A (100) slab of tetragonal CdK<sub>2</sub>GeO<sub>4</sub> (space group No. 82) (t<sub>film</sub> = 14.7 Å) was studied in HISS, where its calculated VBM–CBM gap equals 4.49 eV.
A (11-20) slab of rhombohedral Co<sub>3</sub>Fe (space group No. 166) (t<sub>film</sub> = 3.7 Å) was studied in HSE06 hybrid DFT, where its calculated VBM–CBM gap equals 0.00 eV.
A (11-20) slab of trigonal GaTl<sub>2</sub>LiF<sub>6</sub> (space group No. 164) (t<sub>film</sub> = 11.7 Å) was studied in r2SCAN meta-GGA, where its calculated VBM–CBM gap equals 5.35 eV.
Ti2PtNi2 (space group P4/mbm) was studied in HSE06 hybrid DFT, where its calculated VBM–CBM gap equals 0.00 eV.
Within HSE06 hybrid DFT, MgTi2Mo (space group P4/mmm) is found to have a calculated VBM–CBM gap of 0.00 eV.
Within HISS, a (110) slab of L10 RhV (t<sub>film</sub> = 9.5 Å) is found to have a calculated VBM–CBM gap of 0.00 eV.
The (010) surface of V3S4 (space group C2/m) (6.4 Å film) was studied in r2SCAN meta-GGA (remark: not the ground state; doubtful: the cells may differ in a second way, such as a distortion that only some of them made, so their differences needn't come from the stated change), where its calculated VBM–CBM gap equals 0.23 eV.
A (100) slab of tetragonal Sr<sub>3</sub>BaSb<sub>2</sub>O (space group No. 107) (t<sub>film</sub> = 5.0 Å) was studied in HSE06 hybrid DFT, where its calculated VBM–CBM gap equals 1.14 eV.
Within HSE12s, a (11-20) slab of trigonal CsGeBiBr<sub>6</sub> (space group No. 149) (t<sub>film</sub> = 10.9 Å) is found to have a calculated VBM–CBM gap of 3.51 eV.
Within HSE06 hybrid DFT, a (10-11) slab of rhombohedral Ru<sub>5</sub>Cr<sub>8</sub> (space group No. 166) (t<sub>film</sub> = 7.9 Å) is found to have a calculated VBM–CBM gap of 0.00 eV.
A (010) slab of monoclinic WZnCd<sub>2</sub>O<sub>6</sub> (space group No. 14) (t<sub>film</sub> = 11.0 Å) was studied in HSE12, where its calculated VBM–CBM gap equals 4.28 eV.
Within r2SCAN meta-GGA, a (110) slab of cubic RhVSb (space group No. 216) (t<sub>film</sub> = 8.5 Å) is found to have a calculated VBM–CBM gap of 0.00 eV.
tetragonal Hg<sub>2</sub>CdS<sub>3</sub> (space group No. 119) was studied in vdW-DF2, where its calculated VBM–CBM gap equals 0.00 eV.
A (100) slab of tetragonal NbSr<sub>2</sub>O<sub>4</sub> (space group No. 139) (t<sub>film</sub> = 8.0 Å) was studied in DFT (PBEsol), where its calculated VBM–CBM gap equals 0.00 eV.
Within HSEsol, a (100) slab of monoclinic Au<sub>5</sub>Ni (space group No. 12) (t<sub>film</sub> = 17.5 Å) is found to have a calculated VBM–CBM gap of 0.00 eV.
Within rVV10, monoclinic Bi<sub>3</sub>SbS<sub>2</sub>Se<sub>4</sub> (space group No. 6) (remark: doubtful: the gap is so narrow that the bands may be crossed or inverted) is found to have a calculated VBM–CBM gap of 0.06 eV.
Within HSE12s+SOC, TaRuRhGe (space group I-4m2) is found to have a calculated VBM–CBM gap of 0.00 eV.
A sheet of AgPbI3 (space group Cmc21) (2 layers) was studied in HSE06+D3(BJ), where its calculated VBM–CBM gap equals 3.17 eV.
Within r2SCAN+D3(BJ), BiSb3S2Se2Te2 (space group Pm) is found to have a calculated VBM–CBM gap of 0.36 eV.
monoclinic ordered ScSn<sub>0.5</sub>Ge<sub>0.5</sub>SbTe<sub>4</sub> (space group No. 6) was studied in evGW0@r2SCAN, where its calculated VBM–CBM gap equals 0.65 eV.
Sc3AgIn2 (space group P-3m1) was studied in HSE06 hybrid DFT, where its calculated VBM–CBM gap equals 0.00 eV.
Within HSEsol, tetragonal ordered ZnSn<sub>0.5</sub>Ge<sub>0.5</sub>As<sub>2</sub> (space group No. 82) is found to have a calculated VBM–CBM gap of 0.75 eV.
Within OFR2, a (001) slab of monoclinic TiLaO<sub>3</sub> (space group No. 12) (t<sub>film</sub> = 11.7 Å) (remark: doubtful: the gap is so narrow that the bands may be crossed or inverted) is found to have a calculated VBM–CBM gap of 0.14 eV. In the lab, bulk TiLaO3 (phase not stated) shows a band gap of 0.2 eV (Mott insulating phase, approximate).
Within PBEsol+D3(BJ), the (010) surface of KTlO (space group C2/m) (5.4 Å film) is found to have a calculated VBM–CBM gap of 0.89 eV.
Within r2SCAN50, monoclinic Hg<sub>8</sub>BeMgS<sub>4</sub>Se<sub>6</sub> (space group No. 5) is found to have a calculated VBM–CBM gap of 2.73 eV.
Within HSE06 hybrid DFT, a (100) slab of tetragonal CoRu<sub>3</sub>Sc<sub>4</sub> (space group No. 139) (t<sub>film</sub> = 4.4 Å) is found to have a calculated VBM–CBM gap of 0.00 eV.
Within DFT-LDA, tetragonal Cd<sub>2</sub>PtPd<sub>3</sub> (space group No. 123) is found to have a calculated VBM–CBM gap of 0.00 eV.
Within HSE06 hybrid DFT, hexagonal GaMnLa<sub>3</sub>S<sub>7</sub> (space group No. 173) (remark: not the ground state) is found to have a calculated VBM–CBM gap of 2.72 eV.
orthorhombic SnZrS<sub>4</sub> (space group No. 26) was studied in HSE06+D3, where its calculated VBM–CBM gap equals 1.13 eV.
Within HSE06 hybrid DFT, a (111) slab of cubic MnCs<sub>2</sub>Br<sub>6</sub> (space group No. 225) (t<sub>film</sub> = 12.2 Å) is found to have a calculated VBM–CBM gap of 1.39 eV.
Within HSEsol, a (100) slab of tetragonal TiScP (space group No. 129) (t<sub>film</sub> = 13.0 Å) is found to have a calculated VBM–CBM gap of 0.00 eV.
The (001) surface of YRh4Ge2 (space group P42/mnm) (3.8 Å film) was studied in HSE06 hybrid DFT, where its calculated VBM–CBM gap equals 0.00 eV.